DFT results

Crystal, Symmetry, System, Method, Result
Ca5Ga4Sn, P4/mmm, -, MACE-MPA-0 (machine-learned potential), shear modulus (Hill average) 27.27 GPa; Young's modulus (Hill average) 65.09 GPa; elastic constant C11 60.40 GPa; elastic constant C12 19.13 GPa; elastic constant C13 24.53 GPa; elastic constant C33 61.92 GPa
LaKF₄, "P4/mmm, No. 123", at the lattice parameters of LaAgF₄, r2SCAN, shear modulus (Hill average) 32.85 GPa; Young's modulus (Hill average) 87.11 GPa; elastic constant C11 159.2 GPa; elastic constant C12 61.56 GPa; elastic constant C13 55.91 GPa
Ca₂AuGe₂, "C2/m, No. 12", -, MACE-MPA-0 (machine-learned potential), shear modulus (Hill average) 31.01 GPa; Young's modulus (Hill average) 78.34 GPa; Poisson's ratio (Hill average) 0.263; longitudinal speed of sound in a polycrystal 3.993 km/s; transverse speed of sound in a polycrystal 2.264 km/s; elastic Debye temperature 262.9 K
Cs₂SCl₂Br₄, "I4/mmm, No. 139", -, PBEsol, shear modulus (Hill average) 6.71 GPa; Young's modulus (Hill average) 16.92 GPa; elastic constant C11 21.79 GPa; elastic constant C12 5.33 GPa; elastic constant C13 8.04 GPa
Rh₃Co₄Ag, "Pmm2, No. 25", -, SevenNet-0 (machine-learned potential), shear modulus (Hill average) 30.31 GPa; Young's modulus (Hill average) 85.88 GPa; Poisson's ratio (Hill average) 0.417; longitudinal speed of sound in a polycrystal 4.546 km/s; transverse speed of sound in a polycrystal 1.716 km/s; elastic Debye temperature 245.6 K
ordered Mg₀.₇₅Zn₀.₂₅Se₀.₅Te₀.₅, "Pmm2, No. 25", -, PBEsol, shear modulus (Hill average) 15.12 GPa; Young's modulus (Hill average) 40.71 GPa; Poisson's ratio (Hill average) 0.347; longitudinal speed of sound in a polycrystal 3.999 km/s; transverse speed of sound in a polycrystal 1.937 km/s
ordered Sr₀.₅Ca₀.₅Sn₀.₅Ge₀.₅Se₂, "P1, No. 1", -, PET-OMAD-S (machine-learned potential), shear modulus (Hill average) 23.76 GPa; Young's modulus (Hill average) 59.00 GPa; highest zone-centre vibration of the computed cell 208.2 cm⁻¹; energy relative to the P2/m order -15.04 meV/atom; Poisson's ratio (Hill average) 0.242; longitudinal speed of sound in a polycrystal 3.763 km/s
Nb₂Co₂GaBi, "I4̄2d, No. 122", -, r2SCAN, shear modulus (Hill average) 83.00 GPa; Young's modulus (Hill average) 212.9 GPa; elastic constant C11 297.4 GPa; elastic constant C12 99.17 GPa; elastic constant C13 95.86 GPa
Zr₂NiBiP, "P6₃/mmc, No. 194", -, MACE-MPA-0 (machine-learned potential), shear modulus (Hill average) 44.10 GPa; Young's modulus (Hill average) 116.6 GPa; elastic constant C11 190.2 GPa; elastic constant C12 87.61 GPa; elastic constant C13 84.53 GPa; elastic constant C33 119.3 GPa
Pb₂ZrTaO₆, "Fm3̄m, No. 225", -, SevenNet-l3i5 (machine-learned potential), shear modulus (Hill average) 55.92 GPa; Young's modulus (Hill average) 149.7 GPa; elastic constant C11 284.4 GPa; elastic constant C12 89.37 GPa; elastic constant C44 37.84 GPa; Poisson's ratio (Hill average) 0.338
NbIrCu₄, "F4̄3m, No. 216", -, HSE06, shear modulus (Hill average) 85.13 GPa; Young's modulus (Hill average) 225.0 GPa; elastic constant C11 356.4 GPa; elastic constant C12 137.1 GPa; elastic constant C44 71.82 GPa; Poisson's ratio (Hill average) 0.322
NaCd2InS4, I-42m, -, PET-MAD-S 1.6+D3(BJ) (machine-learned potential), shear modulus (Hill average) 11.12 GPa; Young's modulus (Hill average) 31.07 GPa; elastic constant C11 64.19 GPa; elastic constant C12 46.90 GPa; elastic constant C13 47.18 GPa; elastic constant C33 50.63 GPa